Calculated properties

compound & symmetry & case & method & electron affinity (EA) [eV] \\
\hline
(001)-oriented double perovskite strontium magnesium molybdate surface & #87 & MgMoO$_{4}$-terminated, with Sr$_{2}$O$_{2}$ beneath, from the bulk band edges & r2SCAN & 3.79 \\
(210)-oriented cubic gallium aluminum arsenide GaAl$_{3}$As$_{4}$ surface & #215 & terminated by a half layer of Al, with a half layer of As, Al (out of GaAl) and 2 As beneath, from the bulk band edges & HSE06 & 3.70 \\
(011)-oriented monoclinic antimony trisulfide surface & #11 & S-terminated, with S and S beneath, from the bulk band edges & HSE06 & 4.45 \\
In7AlSb8 & F-43m & (110) surface, ending in In4Sb4 over In3AlSb4, from the bulk band edges & HSE06 & 4.27 \\
(11$\bar{2}$0)-oriented rhombohedral zinc germanate surface & #148 & O-terminated, with 2 O beneath, from the bulk band edges & r2SCAN & 5.40 \\
(001)-oriented tetragonal BeSiSb$_{2}$ surface & #122 & terminated by a half layer of BeSi, with 2 Sb beneath, from the bulk band edges & HSE06 & 3.88 \\
NiCr2Se4 & C2/m & (40-1) surface, ending in Se over Cr, Se and Ni, from the bulk band edges & r2SCAN & 5.44 \\
(111)-oriented monoclinic gadolinium copper oxide GdCu$_{2}$O$_{4}$ surface & #15 & Cu-terminated, with O beneath, from the bulk band edges & HSE06 & 4.01 \\